Calculated properties

We ran DFT-PBE on Zr₂N₂O (I4/mmm) and found that its formation energy is -2.12 eV/atom. We ran SevenNet-l3i5 (machine-learned potential) on Na₆CSe (R-3m) (remark: doubtful: it relaxed to a cell whose proportions differ from the given one's by over 8%) and found that its formation energy is 0.04 eV/atom.